First-principles data

Crystal	Space group	Method	Calculated E_gap [eV]
Ba2GaSb2	Ibam	HSE06 hybrid DFT	0.00
Ba3Mn2HfO9	P63/mmc	HSE06 hybrid DFT	3.93
La2PdGe2	C2/m	HSE06 hybrid DFT	0.00
BaSrMgAs2	Cmc21	HSE06 hybrid DFT	1.51
Na3AlS3	P21/c	HSE06 hybrid DFT	4.23
CuZnMo2O8	P1	r2SCAN+U	2.16
RbSrFe2Br8	P1	HSE06 hybrid DFT	1.49
Sr2ScNpO6	P21/c	HSE06 hybrid DFT	3.02
Ca5Sb3O	I4/mcm	HSE06 hybrid DFT	0.00
Sr3MgH8	P63mc	HSE06 hybrid DFT	3.99
Gd2H2IBr3	P3m1	HSE06 hybrid DFT	4.15
NiSc2SnO6	R3	HSE06 hybrid DFT	4.82